Computed values

Rh2Cu5 (space group C2/c, no. 15) by HSE06 (remark: doubtful: it includes the strain energy of another functional's geometry) -> formation energy 0.06 eV per atom
TiHfZrTaSe8 (space group P2/m, no. 10) by PET-OMAD-S (machine-learned potential) (remark: doubtful: it includes the strain energy of another functional's geometry) -> formation energy -1.14 eV per atom
Cs5AuAs2 (space group R-3m, no. 166) by r2SCAN -> formation energy -0.55 eV per atom
MnFe3PtPd (space group Pmm2, no. 25) by r2SCAN+rVV10 (remark: doubtful: it includes the strain energy of another functional's geometry) -> formation energy -0.14 eV per atom
Cr2Ga2Se5S (space group Cm, no. 8) by vdW-DF2 -> formation energy -0.58 eV per atom
Ta5WRu4 (space group P4/mmm, no. 123) by SOGGA (remark: doubtful: it includes the strain energy of another functional's geometry) -> formation energy -0.25 eV per atom
NbMo2Al8 (space group C2/m, no. 12) by r2SCAN -> formation energy -0.38 eV per atom
K2Na2HgAs2 (space group R-3m, no. 166) by PBEsol -> formation energy -0.38 eV per atom
NbV3S8 (space group Imm2, no. 44) by rVV10 -> formation energy -1.03 eV per atom
AgGaO2 (space group Pna21) by optB86b-vdW (remark: doubtful: it includes the strain energy of another functional's geometry) -> formation energy -1.29 eV per atom
BaPdO3 (space group P63mc) by r2SCAN -> formation energy -1.65 eV per atom
Ti6CuTe2 (space group P-62m, no. 189) by r2SCAN -> formation energy -0.42 eV per atom
Mg3SSe2 (space group Immm, no. 71) by HSE06 -> formation energy -1.46 eV per atom
Zr3Pd2Al (space group P4/mmm, no. 123) by PBEsol -> formation energy -0.57 eV per atom
Cs3KSc2In2O8 (space group C2/m, no. 12) by HSE06 -> formation energy -2.08 eV per atom
LaRuCo2 (space group R3m) by r2SCAN -> formation energy -0.02 eV per atom